r2SCAN+rVV10 predicts that a single germanium adatom on the bare NiSi(010) surface indexed in the Pnma setting with b as the smallest lattice parameter (remark: this method missed its lab check on barriers; probably depends on the cell's size; the thin slab distorts; the surface is metastable, as it has a lower form) has a lowest hopping diffusion barrier of 0.793 eV and a ΔE_hop, second easiest direction of 1.033 eV.
HSE06 gives an O vacancy with added F near the interface of SiO2 on the polar faces of 4H-SiC (3.1 Å into the amorphous SiO2 from interface 1, the Si face, (0001), of 4H-SiC against SiO2) (remark: one site in one model; not checked against measurements) a binding energy (positive if bound) relative to interstitial F 3.2 Å into the amorphous SiO2 (Fermi level at the VBM of 4H-SiC) of 5.10 eV, a binding energy (positive if bound) relative to interstitial F 3.2 Å into the amorphous SiO2 (Fermi level at mid-gap of 4H-SiC) of 3.39 eV and a binding energy (positive if bound) relative to interstitial F 3.2 Å into the amorphous SiO2 (Fermi level at the CBM of 4H-SiC) of 0.92 eV.
ωB97X-D3(BJ) gives gaseous Cr(OAc)3 (name: tris(acetato)chromium) a Hirshfeld charge of the chromium atom of 0.65 e, a Hirshfeld charge on each acetato ligand of -0.21 e, a Hirshfeld spin population on the Cr atom of 2.82 and a Hirshfeld spin population on each acetato ligand of 0.06.
PBEsol predicts that the band of the O-H stretch of weakly hydrogen-bonded OH bonded to Si (2 modes per cell) at the reacting site before the step O-HfCl3* + HCOOH → O-HfCl2(O2CH)* + HCl (earlier: HfCl4 binds at O-H and loses Cl as HCl) on Q³ α-cristobalite SiO2(101) surface (4.9 SiOH nm⁻²) (cell area 1.6 nm²) (remark: not checked against measurements; rough, from few k-points) has an infrared band strength per cell, summed over the two in-plane axes of 640 km/mol.
RPBE ΔSCF on r2SCAN+rVV10 geometries gives a Cl atom (bonded to 3 W of the surface) of the adsorbed product of the step AlCl3 → AlCl2* + Cl* on clean W(110) surface (surface coverage 0.88 nm⁻²) (remark: not checked against measurements; the product may have lower forms) a Cl 2p3/2 binding energy shift relative to Cl bonded to Al in gas-phase AlCl3 (work function of the adsorbate-free surface added) of -2.03 eV.
r2SCAN gives an O atom (bonded to 1 Ga and 2 Zn; 3.07 Å from the defect) at an O vacancy (charge +2; the missing O was bonded to 4 Zn; nearest metals Zn at 2.1 Å, Zn at 2.4 Å, Zn at 2.6 Å, Zn at 3.0 Å and Ga at 3.2 Å) in amorphous gallium-zinc oxide (1:5 Ga:Zn) (remark: not checked against measurements; a learned potential made the glass; includes a lasting rearrangement of the glass; without the cell's charged background, about 0.2 eV higher per unit of positive charge; with the core hole its sign may differ) an initial-state O 1s binding energy relative to the average for oxygen in the defect-free film of -0.15 eV and an initial-state ΔBE(O 1s) vs. the same atom without the defect of 0.16 eV.
PBEsol ΔSCF on r2SCAN+rVV10 geometries predicts that a surface Ta atom (bonded to 3 N, and to 2 C, O and Mo of the adsorbate; level with the adsorbate-free surface's top heavy atom) beside reacted Mo(CO)6 (split into C5MoO5 (on Ta) and CO (on Ta)) on bare θ-TaN(0001), ending in Ta (surface coverage 1.12 nm⁻²) (remark: its lab check passed, but had no case like this; the surface is metastable, as it has a lower form; its calibration, in a metal, may not carry over; other products may be lower) has a BE(Ta 4f7/2) relative to the Fermi edge with single-line experimental calibration of 23.18 eV.
r2SCAN on r2SCAN+rVV10 geometries predicts that 2H-MoSe2 (P63/mmc) with a substitutional Cl_Se density of 6.7×10²⁰ cm⁻³ (2.08% of the Se sublattice) (bulk layered crystal, periodic neutral dopants, undoped r2SCAN+rVV10 lattice, site symmetry 3m, no SOC) (remark: not checked against measurements; another form is close in energy, and other methods may prefer it; the conduction band edge is ill-defined) has a shift of the lowest majority-spin component of the split CBM relative to the undoped CBM of -0.151 eV, a lowest majority-spin CBM sublevel spectral weight of 33 %, a doping-induced shift of the second-lowest sublevel of the split conduction band edge (majority spin) of -0.048 eV, a majority-spin weight of the second-lowest level split from the CBM of 12 %, a shift on doping of the third-lowest level of the split conduction band edge (majority spin) of -0.001 eV and a percentage spectral weight of the third-lowest split CBM level, majority-spin channel of 49 %.
transition-state theory with Eckart tunneling on CCSD(T)//ωB97X-D3(BJ) predicts that the protolytic elimination of HCl from CrO2Cl2 + H2O2 to form CrO2(OOH)Cl in the gas phase (remark: the same calculation in ωB97M-V missed its lab check on rates; its basis overbinds saddles with such heavy atoms, so the barrier is probably too low) has a common logarithm of the high-pressure limiting rate coefficient in cm³ molecule⁻¹ s⁻¹ at 100 °C of -24.1, a common logarithm of the high-pressure limiting rate coefficient in cm³ molecule⁻¹ s⁻¹ at 200 °C of -22.1, a common logarithm of the high-pressure limiting rate coefficient in cm³ molecule⁻¹ s⁻¹ at 300 °C of -20.8 and a common logarithm of the high-pressure limiting rate coefficient in cm³ molecule⁻¹ s⁻¹ at 400 °C of -19.9.
binary-encounter-Bethe (BEB) theory on G0W0 levels//ωB97X-D3(BJ) gives gaseous AlF3(OMe2) (name: (dimethyl ether)trifluoroaluminium) (remark: this method missed its lab check) a maximum total electron ionization cross section σ_max of 12.7 Å².
r2SCAN+rVV10 on rev-vdW-DF2 geometries predicts that an ordered monolayer of the carboxylic acid C7H5F9O2 (R-COOH → RCOO* + H*, R = 1H,1H,2H,2H-perfluorohexyl, H* on a surface anion) on clean (101) facet of anatase-phase TiO2 (2.58 molecules/nm², 1 per cell) (remark: this kind of calculation missed its lab check; such changes were mostly too negative) has a coating-induced work function change Δφ from the vacuum level shift under flat-band conditions of 0.06 eV.
RPBE//rev-vdW-DF2 predicts that CH3OH* dissociation to CH2OH* + H* on CO/Rh(211) with 9.4 CO species/nm² (surface cell area 1.07 nm²) (remark: the barrier may be far too high, as the path may not begin at the reactant's lowest pose; the reactant is unbound in this method, so this means little) has an activation energy from the adsorbed reactant of 1.10 eV.
r2SCAN gives Be-site B in bromellite (BeO) (total spin moment of 1 μB in the 0 charge state and 0 μB in the -1 charge state) (remark: one charge is never the lowest (negative U); such barriers missed their lab check, and real ones can be far lower) a height of the crossing point above the initial-state minimum in the configuration coordinate diagram, electron capture at q = 0 of 0.00 eV, a Marcus-theory energy barrier to electron capture, initial charge 0 of 0.00 eV, a classical hole capture barrier at charge -1 from the configuration coordinate diagram of 2.08 eV and a Marcus-theory energy barrier to hole capture, initial charge -1 of 1.29 eV.
binary-encounter-Bethe (BEB) theory on G0W0 levels//ωB97X-D3(BJ) predicts that gaseous SbMe2 (name: dimethylantimony) (remark: not checked against measurements) has a 50 eV total electron ionisation (EI) cross-section of 11.7 Å², a 70 eV total electron ionisation (EI) cross-section of 11.8 Å², a 100 eV total electron ionisation (EI) cross-section of 11.0 Å², a 200 eV total electron ionisation (EI) cross-section of 8.19 Å², a 500 eV total electron ionisation (EI) cross-section of 4.58 Å² and a 1000 eV total electron ionisation (EI) cross-section of 2.72 Å².
harmonic transition-state theory on r2SCAN+rVV10//rev-vdW-DF2 gives the surface dissociation step SiCl2I* + * → SiCl2* + I* on Co/Si-terminated CoSi2(110) (remark: the same calculation in rev-vdW-DF2 missed its lab check on barriers) a log10 of the forward rate coefficient in s⁻¹ at 200 °C of 12.9, a log10 of the forward rate coefficient in s⁻¹ at 300 °C of 12.9, a log10 of the forward rate coefficient in s⁻¹ at 400 °C of 12.9 and a log10 k_b (s⁻¹ per site, unit coverages) at 300 °C of 11.2.
optB88-vdW//rev-vdW-DF2 gives Al-terminated NiAl(100) with an adlayer of Ni atoms (surface cell area 1.0 nm²) (remark: not checked against measurements; lies above a mixture of thinner and denser layers in rev-vdW-DF2) an average formation energy per adsorbate at a coverage of 14.1 nm⁻², relative to bulk Ni of -0.19 eV and an average formation energy per adsorbate at a coverage of 16.1 nm⁻², relative to bulk Ni of -0.13 eV.
r2SCAN ΔSCF gives an O atom (neighbours Ga at 1.84 Å (which has 4 O), Ga at 1.90 Å (5 O), Ga at 1.94 Å (4 O); 1.95 Å from the defect) at an O vacancy with one H 4.0 Å away (charge +1; as H on metal; the missing O was bonded to 3 Ga; the metals nearest to the vacant site are Ga at 1.7 Å, Ga at 2.1 Å, Ga at 2.4 Å, Ga at 3.0 Å and Ga at 3.4 Å) in amorphous gallium-zinc oxide (5:1 Ga:Zn) (remark: not checked against measurements; a learned potential made the glass; includes a lasting rearrangement of the glass; without the cell's charged background, about 0.2 eV higher per unit of positive charge) a ΔE_B(O 1s) with respect to the pristine-film O average of 0.25 eV.
HSE06 on r2SCAN geometries predicts that a Ga atom (bonded to 4 O; 3.80 Å from the defect) at an O vacancy holding two H (charge 0; as two H on metals; the missing O was bonded to 1 Ga and 3 Zn; nearest metals Zn at 2.0 Å, Ga at 2.2 Å, Zn at 2.3 Å, Zn at 2.3 Å and Ga at 3.3 Å) in amorphous gallium-zinc oxide (1:2 Ga:Zn) (remark: such values missed their lab check; a learned potential made the glass) has a ⁷¹Ga NMR quadrupolar coupling parameter C_Q of -15.6 MHz.
r2SCAN+rVV10 gives a surface Ga atom (bonded to 3 N, and to N of the adsorbate; level with the adsorbate-free surface's top heavy atom) beside reacted SiH3(NiPr2) (split into C6H16NSi (on Ga and N) and H (on Ga)) on clean GaN(10-10) (surface coverage 1.01 nm⁻²) (remark: other products may be lower) a minimum Ga–N bond length of 1.85 Å, a d_max(Ga–N) of 1.95 Å and an interatomic distance of the Ga-N bond (substrate to adsorbate) of 2.28 Å.
rev-vdW-DF2 gives BH3* decomposition to BH2* and H* on the (111) face of iridium carrying 3.1 acetylacetonate groups per square nanometer (1.61 nm² cell, acac: acetylacetonate) (remark: this method missed its lab check on clean surfaces' barriers; an adsorbed state may be short-lived; the layer has a lower arrangement that the search missed; the search may have missed a lower arrangement of the layer; no saddle was found on the path; further bonds break past the saddle; the top lies below the separated reactants or products) a top of the proposed energy profile, referenced to the adsorbed reactant of 0.08 eV.
r2SCAN+rVV10 predicts that a neutral Ga atom on Si's site in strained H:Si(001)-2×1 (ε_∥ = −3.0%) (2.22 nm² supercell) has a change in the cell's outward dipole (with Ga in the sixth atomic layer, from the slab with Ga in the ninth atomic layer) of -0.07 e Å and a change in the cell's outward dipole (with Ga in the top atomic layer, without that site's H, from the slab with Ga in the ninth atomic layer) of 0.04 e Å.
PBEsol ΔSCF on r2SCAN+rVV10 geometries predicts that a Si atom (bonded to 2 H and 2 I, and to O of the surface) of intact adsorbed SiH2I2 on hydroxylated (0001) surface of wurtzite ZnO with 5.6 bridging OH groups per nm² (surface coverage 0.92 nm⁻²) (remark: its lab check passed, but had no case like this; the slab has an unscreened polarization field; the slab's own field lowers the top's lines by roughly 0.2 eV against the substrate's; at best metastable, as a reacted form is lower; a bond of the surface opens) has a BE(Si 2p3/2) relative to E_vac of the surface prior to adsorption (single-line experimental calibration) of 104.63 eV.
PBEsol gives W-for-Cu substitution at the coincidence-site-lattice interface of θ-CuAl2(001) (Al-terminated) and TaN(0001) (WC-type, Ta-terminated) (one impurity atom per 1.08 nm², near-coincidence match of 3:15 surface cells, in-plane rotation 15°, misfit accommodated by straining TaN 0.1% and -3.7%) (remark: not checked against measurements; an idealized interface, with no sites tried inside the TaN) a min E_seg vs. substitutional solute in bulk CuAl2 (E_seg < 0: segregation favored) of -1.21 eV.
HSE06 on r2SCAN geometries predicts that an O atom (bonded to 4 In at 2.09 to 2.21 Å) in amorphous multicomponent oxide with In, Ga and Zn cations in a mole ratio of 10:1:1 (undefected host, quenched structure no. 6) (remark: such values missed their lab check; a learned potential made the glass) has a ¹⁷O quadrupole coupling constant (C_Q) of 2.18 MHz.
HSE06-D3(BJ)//r2SCAN+rVV10 gives the reaction Al* + 3 F* + CH3COOH(g) → Al vacancy + AlF2(CH3COO)(g) + HF(g) at a top Al atom (originally bonded to 6 F) on α-AlF3(01-12) at its sixfold-coordinated site (1.92 nm² surface cell) (remark: r2SCAN+rVV10 missed its lab check on which materials etch) a ΔE_rxn per atom removed (overall reaction) of 4.80 eV.
r2SCAN ΔSCF on r2SCAN+rVV10 geometries gives a Si atom (bonded to F and 3 C) of intact adsorbed SiMe3F on hydroxylated monoclinic HfO2 (-111) facet with 2.3 terminal OH and 2.3 μ-OH groups per nm² (surface coverage 0.76 nm⁻²) (remark: its lab check passed, but had no case like this; at best metastable, as a reacted form is lower) a BE(Si 2p3/2) relative to E_vac of the surface prior to adsorption (single-line experimental calibration) of 107.10 eV.
HSE06 ΔSCF on r2SCAN+rVV10 geometries gives a C atom (bonded to 3 H and C; one of 3 alike) of intact adsorbed tBuCOOH on amorphous Al2O3 with 7.2 OH groups/nm² (surface coverage 0.90 nm⁻²) (remark: not checked against measurements; one small patch, and a learned potential made the glass; the surface is metastable, as it has a lower form) a core-level C 1s binding-energy shift (relative to C bonded to 3 H and C in gaseous tBuCOOH, a mean over 3 such atoms) of -0.16 eV.
r2SCAN ΔSCF on r2SCAN+rVV10 geometries predicts that a Cl atom (bonded to Si, and to Si of the surface) of intact adsorbed SiCl4 on clean (10-10) surface of β-Si3N4 (surface coverage 0.76 nm⁻²) (remark: its lab check passed, but had no case like this; at best metastable, as a reacted form is lower) has a BE(Cl 2p3/2) relative to E_vac of the surface prior to adsorption (single-line experimental calibration) of 207.33 eV.
HSE06 gives a H interstitial in ZnTe (F-43m, #216) (total spin moment of 0 μB in the +1 charge state and 1 μB in the 0 charge state) (remark: one charge is never the lowest (negative U)) a mass-weighted structural difference ΔQ = (Σ m_i ΔR_i²)^½ between charge states +1 and 0 of 4.46 amu^½ Å and a ΔR_max between charge states +1 and 0 of 0.35 Å.
DD-PBE0 on HSE06 geometries predicts that Mg on Zr's site next to Ta on Zr's site in monoclinic ZrO2 (P21/c) (charge 0, spin 1/2, about C1 symmetry, nucleus: Mg with 6 O at 2.08 to 2.24 Å, part of the defect, 2.18 Å from the atom with the most spin) (remark: this charge is never the stable one; the sign means little, as η is near 1) has a ²⁵Mg NQCC of -4.64 MHz.
r2SCAN+rVV10 predicts that Ta(NtBu)(NEt2)3 adsorbed on hydroxylated rutile SnO2(110), with 4.7 terminal OH and 4.7 bridging OH per nm² (molecularly adsorbed at 0.58 per nm²) (remark: the gap nearly closes, so it's sensitive to the cell and method; at best metastable, as a reacted form is lower in r2SCAN+rVV10) has a shortest O-H···N hydrogen bond length, from surface H to acceptor N of 1.83 Å, a maximum adsorption-induced Ta–N bond length change of 0.052 Å and a maximum adsorption-induced C–N bond length change of 0.014 Å.
PBEsol with a finer k-mesh on r2SCAN+rVV10 geometries gives a slab of Pca2_1 Hf0.5Zr0.5O2(111) in contact on both sides with the (111) surface of short-circuited platinum electrodes (6 cation planes thick, ordered alloy, fcc Pt strained to fit the film, abrupt single-domain model, polarization counted from cubic fluorite, with 1/2 O added and 1/2 H added for each outermost cation at its top interface, polarized toward the top interface) (remark: not checked against measurements; an electrode reconstructed; an electrode reconstructed in the reference capacitor; includes any change in the interface's reconstruction) an interfacial OH formation energy relative to the stoichiometric interface, with O2 and H2 at 0 K and no corrections of -2.27 eV per OH added.